DFT results

We ran r2SCAN+rVV10 on a film of face-centered cubic Ag(100) on tetragonal Rb₂HgO₂(001), coincidence cell 2 (remark: this method failed a lab check: work of separation) and found that its ideal work of separation is 0.299 J m⁻².
When a film of cubic CaS(100) on anti-K2NiF4-type Ca₄P₂O(001) is calculated with r2SCAN+rVV10, the ideal work of separation is 0.521 J m⁻², the shortest interatomic distance across the interface is 2.92 Å and the interfacial dipole energy is 0.00253 eV.
We ran r2SCAN+rVV10 on a film of body-centered cubic Na(100) on NaCl-type TbAs(100) and found that its ideal work of separation is 0.716 J m⁻², its shortest interatomic distance across the interface is 2.83 Å and its contact potential is -1.35 eV.
When a film of InSe(0001) (P6̄m2) on orthorhombic Al₂TiO₅(010) is calculated with r2SCAN+rVV10, the ideal work of separation is 0.298 J m⁻², the shortest interatomic distance across the interface is 3.10 Å and the interfacial dipole energy is 0.0366 eV.
We ran r2SCAN+rVV10 on a film of rhombohedral KLaTe₂(0001) on monoclinic Te₂O₅(100), coincidence cell 2 and found that its ideal work of separation is 0.538 J m⁻², its shortest interatomic distance across the interface is 2.73 Å and its interfacial dipole energy is -3.99 eV.
We ran r2SCAN+rVV10 on I4/mcm Mo5Ge3(110) on R-3m Bi(01-12) and found that its ideal work of separation is 1.96 J m⁻², its shortest interatomic distance across the interface is 2.86 Å and its contact potential is 0.640 eV.
When a film of H-phase Ti₂AlN(0001) on bct In(101) is calculated with r2SCAN+rVV10, the ideal work of separation is 3.12 J m⁻², the shortest interatomic distance across the interface is 2.82 Å and the contact potential is 0.865 eV.
We ran r2SCAN+rVV10 on R-3m SrSn2As2(0001) on Fm-3m HfO2(111) (remark: this method failed a lab check: work of separation) and found that its ideal work of separation is 0.311 J m⁻².
When a film of monoclinic CuAl(001) on orthorhombic CuSe₂(010) is calculated with r2SCAN+rVV10, the ideal work of separation is 1.60 J m⁻², the shortest interatomic distance across the interface is 2.38 Å and the contact potential is -1.14 eV.
We ran r2SCAN+rVV10 on a film of orthorhombic BaSiN₂(010) on orthorhombic Rb₂PtS₂(001) and found that its ideal work of separation is 0.809 J m⁻², its shortest interatomic distance across the interface is 2.84 Å and its interfacial dipole energy is 0.447 eV.
When I41md NbAs(101) on P-3m1 Pd3P2S8(0001) is calculated with r2SCAN+rVV10 (remark: this method failed a lab check: work of separation), the ideal work of separation is 1.79 J m⁻².
We ran r2SCAN+rVV10 on a film of tetragonal InGaSb₂(001) [zincblende (100)] on h-YInO₃(101̄0) and found that its ideal work of separation is 1.21 J m⁻², its shortest interatomic distance across the interface is 1.85 Å and its interfacial dipole energy is 1.02 eV.